{"formula": "tetragonal GdGe₂MnRu", "sg": "I4̄m2, tetragonal", "case": "under biaxial strain of +3% in the (001) plane", "xc": "DFT (r2SCAN)", "DOS within ~0.2 eV of EF [states/eV per atom]": 0.297, "spin polarization near the Fermi level [%]": -34.48, "largest on-site spin moment [μB]": 6.883}
{"formula": "Mo2Co", "sg": "I4/mcm", "xc": "DFT-PBEsol", "DOS within ~0.2 eV of EF [states/eV per atom]": 1.075}
{"formula": "Pt2AgIn4", "sg": "R-3m", "case": "on the lattice of Ni2AgIn4", "xc": "DFT-PBEsol", "DOS within ~0.2 eV of EF [states/eV per atom]": 0.394, "G_VRH [GPa]": 15.53, "Hill-averaged Young's modulus [GPa]": 45.09, "C11 [GPa]": 154.5, "C12 [GPa]": 152.0, "C13 [GPa]": 143.2}
{"formula": "cubic CoCu₃", "sg": "Pm3̄m, cubic", "xc": "DFT (r2SCAN)", "DOS within ~0.2 eV of EF [states/eV per atom]": 0.429, "mean Fermi speed [10⁵ m/s]": 5.102, "spin polarization near the Fermi level [%]": -40.97, "G_VRH [GPa]": 63.07, "Hill-averaged Young's modulus [GPa]": 167.3, "C11 [GPa]": 207.8}
{"formula": "TiPtGeSi", "sg": "Pmn21", "xc": "DFT (LDA)", "DOS within ~0.2 eV of EF [states/eV per atom]": 0.490}
{"formula": "cubic NbNi₇", "sg": "Fm3̄m, cubic", "xc": "PBEsol+SOC", "remark": "doubtful", "DOS within ~0.2 eV of EF [states/eV per atom]": 1.357, "largest on-site spin moment [μB]": 0.052, "highest atom-resolved orbital moment mL in absolute value [μB]": 0.007}
{"formula": "rock-salt scandium monoselenide", "case": "-4.5% biaxial strain parallel to (111), zero out-of-plane strain", "xc": "hybrid DFT (HSE06)", "DOS within ~0.2 eV of EF [states/eV per atom]": 0.405, "mean Fermi speed [10⁵ m/s]": 9.318, "E_strained − E_unstrained [meV per atom]": 57.65, "⟨σ∥⟩ (tension positive) [GPa]": -11.17}
{"formula": "rhombohedral AsBa₂GaPd₆", "sg": "R3̄m, rhombohedral", "case": "-1.5% [0001] uniaxial strain", "xc": "DFT-PBEsol", "remark": "doubtful: the average over energy may be far from the value at the Fermi level itself, and can even change the other way", "DOS within ~0.2 eV of EF [states/eV per atom]": 0.312}
{"formula": "cubic Ac₂FeNaS₆", "sg": "Fm3̄m, cubic", "xc": "r2SCAN+rVV10", "DOS within ~0.2 eV of EF [states/eV per atom]": 0.328, "spin polarization near the Fermi level [%]": -60.28, "largest on-site spin moment [μB]": 2.586}
{"formula": "tetragonal Al₄NbNi₃Ru₂", "sg": "P4mm, tetragonal", "xc": "DFT-PBEsol", "DOS within ~0.2 eV of EF [states/eV per atom]": 0.581}
{"formula": "hexagonal IrLa₃Ni₂Pb₃", "sg": "P6̄2m, hexagonal", "case": "-2.25% biaxial strain parallel to (0001), zero out-of-plane strain", "xc": "DFT (r2SCAN)", "DOS within ~0.2 eV of EF [states/eV per atom]": 0.429, "E_strained − E_unstrained [meV per atom]": 15.15, "⟨σ∥⟩ (tension positive) [GPa]": -4.731}
{"formula": "tetragonal MgPt₆Ta", "sg": "P4/mmm, tetragonal", "xc": "DFT-PBEsol", "DOS within ~0.2 eV of EF [states/eV per atom]": 0.512, "G_VRH [GPa]": 113.3, "Hill-averaged Young's modulus [GPa]": 294.7, "C11 [GPa]": 363.6, "C12 [GPa]": 185.1, "C13 [GPa]": 190.8}
{"formula": "hexagonal CGaV₂", "sg": "P6₃/mmc, hexagonal", "xc": "BEEF-vdW", "DOS within ~0.2 eV of EF [states/eV per atom]": 0.610}
{"formula": "1T-titanium(IV) telluride", "sg": "P3̄m1, trigonal", "case": "-1% [112̄0] uniaxial strain", "xc": "HSE06+D3(BJ)", "DOS within ~0.2 eV of EF [states/eV per atom]": 0.312, "mean Fermi speed [10⁵ m/s]": 5.676, "E_strained − E_unstrained [meV per atom]": 0.595, "σ_uniaxial (tensile > 0) [GPa]": -0.805}
{"formula": "monoclinic FeO₆RuSb₂", "sg": "Cm, monoclinic", "case": "-1.5% [100] uniaxial strain", "xc": "DFT (r2SCAN)", "DOS within ~0.2 eV of EF [states/eV per atom]": 0.264, "spin polarization near the Fermi level [%]": -99.81, "largest on-site spin moment [μB]": 4.053, "E_strained − E_unstrained [meV per atom]": 1.061, "σ_uniaxial (tensile > 0) [GPa]": -1.482}
{"formula": "rhombohedral As₂CV₂", "sg": "R3̄m, rhombohedral", "case": "under biaxial strain of +0.75% in the (0001) plane", "xc": "N12", "remark": "doubtful: the average over energy may be far from the value at the Fermi level itself, and can even change the other way", "DOS within ~0.2 eV of EF [states/eV per atom]": 0.660}